{"compound": "CaPtSn(101̄0) surface", "space_group": "No. 189", "system": "slab thickness = 12.7 Å", "method": "HSE06", "calculated band gap [eV]": 0.00}
{"compound": "InGaSe₂", "space_group": "No. 156", "system": "neutral selenium vacancy (VSe) (site 2 of 4), 32-site supercell, all Δμ = 0 relative to the elemental phases", "method": "r2SCAN+D3(BJ)", "defect formation energy [eV]": 2.38}
{"compound": "Ga2PAs", "space_group": "P21/m", "system": "(010) surface, 9.8 Å film", "method": "PBEsol", "ionization potential [eV]": 4.96}
{"compound": "Ta₅WTiC₇", "space_group": "No. 160", "method": "vdW-DF-cx", "density of states within about 0.4 eV of the Fermi level [states/eV per atom]": 0.333}
{"compound": "BaSr2Zn4", "space_group": "Immm", "system": "(100) surface, 8.8 Å film", "method": "r2SCAN", "calculated band gap [eV]": 0.00}
{"compound": "LaIr4B4", "space_group": "P42/n", "system": "(001) surface, 5.9 Å film", "method": "HSE06", "remark": "doubtful: it includes the strain energy of another functional's geometry", "surface energy [J/m²]": 2.25}
{"compound": "RbBe₂F₅", "space_group": "No. 5", "method": "HSE06", "remark": "doubtful: two programs disagree under PBEsol", "lattice constant c [Å]": 6.353}
{"compound": "Mg₂Zn₃Se₄Te", "space_group": "No. 160", "method": "HSE06", "volume [Å³ per atom]": 25.7}
{"compound": "Nb₄Sn₈S₁₂Se₁₁Cl", "space_group": "No. 156", "method": "r2SCAN", "density of states within about 0.4 eV of the Fermi level [states/eV per atom]": 0.204}
{"compound": "In₇PAs₄Sb₂", "space_group": "No. 160", "method": "HSE12s", "calculated gap between filled and empty levels [eV]": 0.000}
{"compound": "Ti₂Pt₂GaSb", "space_group": "No. 122", "system": "vanadium atom occupying a titanium lattice site, 1 of 8 replaced", "method": "HSE06", "calculated widest gap near the Fermi level [eV]": 1.095, "calculated gap between filled and empty levels [eV]": 1.095, "net spin moment of the cell [μB]": 1, "largest spin moment on one atom [μB]": 1.810}
{"compound": "RaO(110) surface", "space_group": "No. 225", "system": "slab thickness = 10.0 Å", "method": "HSE06", "mean distance to the nearest neighbour [Å]": 2.685, "distance between the film's outermost nuclei [Å]": 7.929, "shortest distance between two atoms [Å]": 2.616}
{"compound": "GaAl₃BAs₅", "space_group": "No. 160", "method": "r2SCAN+D4", "calculated smallest direct gap [eV]": 0.485}
{"compound": "ScZrCu₄Ga₂", "space_group": "No. 187", "method": "PBEsol", "bulk modulus [GPa]": 128}
{"compound": "RuIr₂Co(100) surface", "space_group": "No. 139", "system": "slab thickness = 5.6 Å", "method": "PBEsol", "remark": "doubtful", "surface energy [J/m²]": 3.38}
{"compound": "ZnMoO₄", "space_group": "No. 13", "system": "lead atom occupying a zinc lattice site (PbZn), 1 of 8 replaced", "method": "MS-B86bl", "remark": "doubtful: it includes the strain energy of another functional's geometry", "substitution energy [eV]": 1.16}
{"compound": "Mg₃ZnAl", "space_group": "No. 12", "method": "rev-vdW-DF2", "density of states within about 0.2 eV of the Fermi level [states/eV per atom]": 0.325}
{"compound": "Ba2UZnO6", "space_group": "Fm-3m", "method": "HISS", "calculated widest gap near the Fermi level [eV]": 4.529, "calculated gap between filled and empty levels [eV]": 4.529}
{"compound": "Rh3Al4", "space_group": "R-3m", "system": "(10-11) surface, 10.7 Å film", "method": "HISS", "calculated band gap [eV]": 0.00}
{"compound": "Au₂SnBi(100) surface", "space_group": "No. 59", "system": "slab thickness = 8.8 Å", "method": "BLYP", "remark": "doubtful", "density of states within about 0.2 eV of the Fermi level [states/eV per atom]": 0.481}
{"compound": "Ti3Pt2NiSi3", "space_group": "Imm2", "method": "SevenNet-l3i5+D3(BJ) (machine-learned potential)", "volume [Å³ per atom]": 15.6}
{"compound": "Pd₃In", "space_group": "No. 194", "method": "rVV10", "density of states within about 0.4 eV of the Fermi level [states/eV per atom]": 0.837}
{"compound": "Y2I3", "space_group": "C2/m", "system": "neutral Y vacancy (9-fold site), 30-atom cell, I-rich", "method": "MACE-MPA-0+D3(BJ) (machine-learned potential)", "defect formation energy [eV]": -1.94}
{"compound": "Co₃Ni₂Ag(112̄0) surface", "space_group": "No. 187", "system": "slab thickness = 3.8 Å", "method": "r2SCAN", "calculated band gap [eV]": 0.00}
{"compound": "Ti₃Fe₅RuSi₃", "space_group": "No. 44", "method": "r2SCAN", "density [g/cm³]": 7.243, "mean distance to the nearest neighbour [Å]": 2.436, "lattice constant a [Å]": 4.034, "lattice constant b [Å]": 12.10, "lattice constant c [Å]": 5.712, "mean distance from Fe to its 8 nearest neighbours [Å]": 2.465}
{"compound": "KVS₂O₈", "space_group": "No. 12", "method": "r2SCAN+rVV10", "largest spin moment on one atom [μB]": 1.659}
{"compound": "Ir₂Si", "space_group": "No. 62", "method": "r2SCAN", "lattice constant a [Å]": 5.280, "lattice constant b [Å]": 3.984, "lattice constant c [Å]": 7.669, "density [g/cm³]": 16.98, "mean distance to the nearest neighbour [Å]": 2.422, "shortest distance between two atoms [Å]": 2.407, "measured": "density = 17.066 g/cm³ (X-ray)"}
{"compound": "CaAl2Si2-type BaMg₂As₂(112̄0) surface", "system": "slab thickness = 8.9 Å", "method": "r2SCAN+rVV10", "electron affinity [eV]": 2.54}
{"compound": "Fe₃CoNi₆(010) surface", "space_group": "No. 11", "system": "slab thickness = 6.0 Å", "method": "HSE06", "density of states within about 0.2 eV of the Fermi level [states/eV per atom]": 0.217, "spin polarisation near the Fermi level [%]": 27.58, "largest spin moment on one atom [μB]": 3.420}
{"compound": "TiRh₃", "system": "slab cut parallel to the (111) plane, ~13 Å thick", "method": "rVV10", "density of states within about 0.2 eV of the Fermi level [states/eV per atom]": 1.020}
{"compound": "SrAu₆Si(101̄0) surface", "space_group": "No. 166", "system": "slab thickness = 5.8 Å", "method": "vdW-DF2", "remark": "doubtful", "density of states within about 0.2 eV of the Fermi level [states/eV per atom]": 0.366}
{"compound": "Cs₂LiTlCl₆", "space_group": "No. 225", "method": "HSE06", "calculated widest gap near the Fermi level [eV]": 3.422, "calculated gap between filled and empty levels [eV]": 2.860}